First-principles data

At the LAK on r2SCAN geometries level, an O atom (bonded to 1 In and 2 Ga; 2.82 Å from the defect) at interstitial H (charge +1; as a hydroxyl; nearest metals Ga at 2.4 Å, In at 2.8 Å, Ga at 2.8 Å, In at 3.0 Å and Ga at 3.1 Å) in a-InGaO (In:Ga = 1:2) (remark: such values missed their lab check; a learned potential made the glass) shows a quadrupole coupling C_Q of ¹⁷O of 5.00 MHz.
At the LAK on r2SCAN geometries level, an O atom (bonded to 1 In, 1 Ga and 1 Zn; 2.54 Å from the defect) at interstitial H (charge -1; as a hydroxyl; nearest metals Zn at 2.3 Å, Zn at 2.5 Å, Ga at 2.6 Å, Ga at 2.6 Å and Zn at 2.7 Å) in amorphous In-Ga-Zn-O (In:Ga:Zn = 1:3:6) (remark: such values missed their lab check; a learned potential made the glass; it may ionize in a larger cell; metals trap two of the electrons, and in HSE06 such forms are almost never as stable as charge +1) shows a quadrupole coupling C_Q of ¹⁷O of 3.61 MHz.
At the HSE06 on r2SCAN geometries level, an O atom (bonded to 3 Ga; 3.01 Å from the defect) (the higher in coupling of 2 such) at an O vacancy holding one H (charge -1; as H on metal; the missing O was bonded to 3 Ga; nearest metals Ga at 1.7 Å, Ga at 1.7 Å, Ga at 2.0 Å, Ga at 3.3 Å and Ga at 3.3 Å) in Ga₂O₃ in the amorphous phase (remark: such values missed their lab check; a learned potential made the glass; metals trap two of the electrons) shows a quadrupole coupling C_Q of ¹⁷O of 6.42 MHz.
According to r2SCAN meta-GGA, an O atom (bonded to 2 In and 1 Ga; 2.89 Å from the defect) at an O vacancy (charge +2; the missing O was bonded to 1 In and 2 Ga; nearest metals Ga at 1.8 Å, In at 1.9 Å, Ga at 2.9 Å, Ga at 3.2 Å and In at 3.7 Å) in a-InGaO (In:Ga = 1:1) (remark: such values missed their lab check; a learned potential made the glass) has a quadrupole coupling C_Q of ¹⁷O of 5.42 MHz and a field-gradient asymmetry η of 0.31.